Compound, System, Method, Remark, Result
ligand redistribution MoBr4(g) + BH3(g) → MoHBr3(g) + BH2Br(g), -, ωB97M-V//ωB97X-D3(BJ), not checked against measurements, reaction enthalpy at 298 K 21.8 kJ/mol; Gibbs energy of reaction at 100 °C and 1 bar 8.6 kJ/mol; Gibbs energy of reaction at 200 °C and 1 bar 4.4 kJ/mol; Gibbs energy of reaction at 300 °C and 1 bar 0.1 kJ/mol; Gibbs energy of reaction at 400 °C and 1 bar -4.4 kJ/mol
unsupported (101) nanosheet comprising 8 cationic layers of orthorhombic Pca21-HfO2, "polar axis: c, surface substitution: one O by 2 F, substitutions per face: 3, cell area: 36 Å²", r2SCAN+rVV10, not checked against measurements; it may have no barrier to the lower form; only metastable, effective coordination number in cation layer 1 (counted from the polarization's positive face) 5.6; effective coordination number in cation layer 2 (counted from the polarization's positive face) 7.3; effective coordination number in cation layer 3 (counted from the polarization's positive face) 6.6; effective coordination number in cation layer 4 (counted from the polarization's positive face) 6.4; effective coordination number in cation layer 5 (counted from the polarization's positive face) 6.3; effective coordination number in cation layer 6 (counted from the polarization's positive face) 6.6
oxygen vacancy (V_O) close to the interface between amorphous SiO2 and amorphous InGaZnO4, "2.2 Å into the amorphous InGaZnO4 from interface 2, total charge +2, reaction: H in the O vacancy + H on a nearby anion → the vacancy + H2", r2SCAN + transition-state theory with a kT/h prefactor, one path at one site in one model; the reactants have a lower arrangement; not checked against measurements, log10 of the zero-point-corrected forward rate per second (at 125 °C) 0.1; log10 of the zero-point-corrected forward rate per second (at 400 °C) 5.6
polar orthorhombic Hf0.5Zr0.5O2 (space group Pca2₁), "(111) thin film under -3% epitaxial strain, equal biaxial, one Hf16Zr16O64 SQS supercell, single-domain, Cartesian 1 along the longest lattice vector of the polar cell, 3 along +P with fluorite as the zero of polarization", LDA, not checked against measurements, elastic constant C11 475 GPa; elastic constant C22 427 GPa; elastic constant C33 374 GPa; elastic constant C23 147 GPa; elastic constant C13 162 GPa; elastic constant C12 214 GPa
bare Ru(0001), "reaction [C5H6O2]H* + RuCp2 → [C5H6O2]Ru(C5H5)* + CpH (RuCp2 = bis(cyclopentadienyl)ruthenium) at a full inhibitor layer of acetylacetone (enol) (bound by Hacac → C5H7O2* + ½ H2; 2.5 per nm²), 1.57 nm² cell", r2SCAN+rVV10, not checked against measurements, transition-state energy (relative to the separated reactants) 1.86 eV; activation barrier (from the adsorbed state) 2.68 eV; reaction energy (from the separated reactants to the adsorbed products) 0.92 eV; reaction energy (from the separated reactants to the separated products) 2.24 eV
reaction Al(N(CH3)2)(EtCp)* → Al(EtCp)* + N(CH3)2* on Al/Ni-terminated NiAl(110), -, rev-vdW-DF2, -, Al-N distance in the transition state (breaking bond) 2.91 Å; magnitude of the transition state's imaginary frequency (rigid slab) 113 cm-1; net Bader charge on the adsorbate in the transition state 0.05 e; zero-point correction to the forward barrier -0.01 eV
amorphous SiO2 surface with OH at an areal density of 4.1 nm⁻², "C atom (in C3H8HfN; bonded to 3 H and N) of the adsorbed product of the step O-H* + (O)2Hf(NEtMe)2* → (O)3Hf(NEtMe)* + HNEtMe (earlier: Hf(NEtMe)4 binds at O-H and loses NEtMe as HNEtMe, then the grafted group loses NEtMe as HNEtMe to another O-H), adsorbed at an areal density of 0.69/nm²", PBEsol ΔSCF on r2SCAN+rVV10 geometries, "its lab check passed, but had no case like this; one small patch, and a learned potential made the glass; the surface is metastable, as it has a lower form; the product may have lower forms", "core-level C 1s binding energy (from the vacuum level of the adsorbate-free surface, calibrated to one measured line) 291.28 eV"
aqueous-phase Si-C bond scission by acidic hydrolysis (H3O⁺) in the SiF3-CH2SiH3 cluster model of SiC or SiCO, "microsolvated by 3 extra waters, 1 mol/L etchant, associative route", ωB97M-V/C-PCM//B3LYP-D4, "this method missed its lab check; probably too high, as the hydronium must stay beside the bond", "Gibbs energy of the reactant complex relative to the separated reactants (25 °C) 44.9 kJ/mol; Gibbs energy of the intermediate relative to the separated reactants (adduct, 25 °C) 86.9 kJ/mol; Gibbs energy of the second transition state relative to the separated reactants (Si-O forms, Si-C breaks and 3 H transfers, 25 °C) 192.8 kJ/mol; Gibbs energy of the product complex relative to the separated reactants (25 °C) -11.2 kJ/mol"
bare C54-TiSi2(001), "surface Si atom (bonded to 3 Si and 4 Ti, and to O of the adsorbate; level with the adsorbate-free surface's top heavy atom) beside intact adsorbed acetic acid, coverage 0.64 per nm²", r2SCAN ΔSCF on r2SCAN+rVV10 geometries, "its lab check passed, but had no case like this; the thin slab distorts; the surface is metastable, as it has a lower form", "core-level Si 2p3/2 binding energy (from the Fermi level, calibrated to one measured line) 99.80 eV; core-level Si 2p3/2 binding-energy shift (relative to the substrate's own line) 0.83 eV; initial-state part of the Si 2p3/2 shift (relative to the substrate's own line) 0.81 eV; final-state (screening) part of the Si 2p3/2 shift (relative to the substrate's own line) 0.02 eV"
Si(100)-2×1 fully covered by H–Si–Si–OH dimers with the same orientation along the row, "reaction Si-H* + MoO2Cl2 → Si-(MoO2Cl2·H)*, 1.18 nm² of surface per supercell", rev-vdW-DF2//r2SCAN+rVV10, r2SCAN+rVV10 missed its lab check on barriers, activation barrier (from the adsorbed state) 0.99 eV; transition-state energy (relative to the separated reactants) 0.17 eV
gaseous CH3CICH3, -, ωB97M-V//ωB97X-D3(BJ), not checked against measurements, adiabatic ionization energy 7.07 eV
Ir(EtCp)(chd) adsorbed on Ir(111), "chd: 1,3-cyclohexadiene", detailed balance with unit sticking on r2SCAN+rVV10//rev-vdW-DF2, the same calculation in rev-vdW-DF2 missed its lab check on binding energies, log10 of the desorption rate constant in s⁻¹ (200 °C) 0.5; log10 of the desorption rate constant in s⁻¹ (300 °C) 3.6; log10 of the desorption rate constant in s⁻¹ (400 °C) 5.8
"Si(110), with one H on each top Si atom versus amorphous HfO2 with 6.7 OH per nm²", "initial uptake of MoO2Cl2 after the inhibitor butanethiol (100 Pa; a layer with a one-molecule gap in each cell wherever it stays), precursor partial pressure 10 Pa", transition-state theory on optB88-vdW//r2SCAN+rVV10 (no better than guessing on published processes), "r2SCAN+rVV10 missed its lab check on sticking probabilities; first steps on ideal surfaces, not a film's selectivity; one patch of a glass that a learned potential made; the limits are for a further step that takes 1 s or no time; this approach missed its lab check on selectivity; uptake on H-terminated Si(110) is rough", lower limit of log10 of the uptake rate on H-terminated Si(110) over that on HfO2 (250 °C) -10.5; upper limit of log10 of the uptake rate on H-terminated Si(110) over that on HfO2 (250 °C) -8.9
the reaction CH2CHCH2* → CH2CHCH* + H* on Co/Si-terminated CoSi(100) precovered with 13.7 Si per nm², 1.17 nm² cell, RPBE//rev-vdW-DF2, "the barrier may be far too high, as the path may not begin at the reactant's lowest pose", "energy of the transition state less that on the clean surface, both relative to the gas 0.24 eV"
underdense amorphous InGaZnO4 of density 5.24 g/cm³, "Ga atom (bonded to 4 O at 1.77 to 1.85 Å), undefected host, quenched structure no. 5", r2SCAN with semicore states, such values missed their lab check; a learned potential made the glass, quadrupole coupling C_Q of ⁷¹Ga -16.3 MHz
"GeMe4 adsorbed on hydroxylated α-Al2O3(0001), with 15.3 bridging OH per nm²", "intact molecule, surface coverage 0.73 nm^-2", ωB97M-V//r2SCAN+rVV10, not checked against measurements, adsorption energy (negative if bound) -0.49 eV
the gas-phase ion-pair formation e⁻ + BHCl → BCl⁺ + H⁻ + e⁻, -, PBE0-D3(BJ)//ωB97X-D3(BJ), not checked against measurements, thermochemical threshold energy at 0 K 12.00 eV
clean GaP(110), "reaction As (adatom) + P (top layer) → As (top layer) + P (adatom) (an adatom's exchange into the top layer), 1.25 nm² cell", r2SCAN+rVV10, -, zero-point correction to the activation barrier -0.01 eV; zero-point correction to the reaction energy 0.00 eV
amorphous In-Ga-O with In:Ga = 3:1, O atom (of those within 4 Å) whose 1s level changes most at an O vacancy holding one H (charge +1), r2SCAN ΔSCF, not checked against measurements; a learned potential made the glass; some sites include a lasting rearrangement of the glass, scatter (1σ) of the core-level O 1s binding-energy shift (over 12 sites) 0.33 eV
"CO/t-WSi2(112), Si-terminated surface", slab area 1.24 × 10⁻¹⁴ cm² per cell, optB88-vdW//rev-vdW-DF2, not checked against measurements; the surface itself rearranges; at best metastable in rev-vdW-DF2; lies above a mixture of thinner and denser layers in rev-vdW-DF2, mean adsorption energy per adsorbate (negative if bound) (9.6 per nm²) -0.64 eV
freestanding (001)-oriented nonpolar Pbcn Hf0.5Zr0.5O2 thin film with a thickness of 2 cation layers, "Miller indices referred to a 5.0 × 5.7 × 5.2 Å cell, alternating Hf and Zr planes, clean surface", r2SCAN+rVV10, "not checked against measurements; the film left that phase as it relaxed, and what it became depends on the search", "excess energy per surface area (mean of both faces, relative to the crystal) 1.585 J/m²; energy relative to the bulk monoclinic (P21/c) phase 1526.3 meV per cation; magnitude of the difference between its faces' vacuum levels 0.00 eV"
amorphous hydrogenated silicon carbonitride (a-SiCN:H) containing 39 at.% hydrogen (Si36N22C28H54 model), "one NO molecule, one cell's bottleneck, 12 Si/5 C/7 N ring, center 1.37 Å from nearest pristine-glass atom, min. contact 2.02 Å (O–H)", PBE0-D3(BJ) on r2SCAN+rVV10 geometries, "not checked against measurements; the glass is a bond-switching model; the search can miss sites where the gas takes an electron or reacts; the top is approximate, as no saddle converged", "barrier to permeation (highest point of the easiest path through the glass, relative to the free gas) 1.10 eV; barrier to diffusion (highest point of the easiest path through the glass, relative to the lowest site) 1.41 eV"
V_O + 2 H near the a-Al2O3/a-In3GaZn2O8 interface, 5.2 Å from interface 1 on the amorphous Al2O3 side, TASK, one site in one model; one charge is only metastable; the same calculation in HSE06 missed its lab check, transition level above valence band of amorphous In3GaZn2O8 (+2/+1) 4.49 eV; transition level above valence band of amorphous In3GaZn2O8 (+2/0) 2.50 eV
"HF adsorbed on hydroxylated monoclinic ZrO2(-111), with 2.3 terminal OH, 2.3 bridging OH and 2.3 H2O per nm²", "intact molecule, surface coverage 0.75 nm^-2", r2SCAN+rVV10, "at best metastable, as a reacted form is lower in r2SCAN+rVV10", net Bader charge on the adsorbate -0.06 e; vacuum level shift on adsorption 0.36 eV